We ran r2SCAN with HSE06 band edges on a Br$_{O}$ center in rutile O$_{2}$Sn (remark: further charges may be stable) and found that its donor level (1+/0) below E$_{c}$ is 0.02 eV.